Simulation summary

Crystal, Symmetry, Case, Method, Remark, Result
L21 Co2FeSi, -, "Zn_Si defect, 1 of 8 replaced", r2SCAN, -, cell parameter a 5.600 Å; average distance from the dopant site to its 8 nearest neighbors 2.476 Å; atomic volume change ΔΩ/Ω_0 0.055 %
WCoNi2, I4/mmm, "Cu substituting for Ni, 1 in 18", r2SCAN, -, average DOS within approximately ±0.4 eV of the Fermi level 0.843 states/eV per atom
Rb2CoF4, "I4/mmm, no. 139", -, MS0, -, net spin moment 0.1 μB/atom
W2SSeTe2, P3m1, "As substituting for S, 1 in 4", r2SCAN+D3(BJ), -, substitution energy 1.6 eV
(100)-oriented RaAgPoF surface, "P4/nmm, no. 129", d_slab = 7.0 Å, PBEsol, -, specific surface energy 0.4 J m-2
CaPdNi3B, "P6/mmm, no. 191", "Al_B defect, 1 of 6 replaced", r2SCAN, -, average DOS within approximately ±0.4 eV of the Fermi level 0.544 states/eV per atom
CsAgPbF6, "P312, no. 149", "Ga_Pb defect, doped with 16.7% gallium", HSE06, "doubtful: the run may have ended in a false, metastable or unconverged electronic or spin state", computed max. energy gap near E_F 2.686 eV; computed energy gap between occupied and unoccupied states 0.000 eV; largest local spin magnetic moment μ_spin 0.230 Bohr magnetons
Fe6Ni8AlGa, "Cmmm, no. 65", -, HSE06, -, computed energy gap 0.0 eV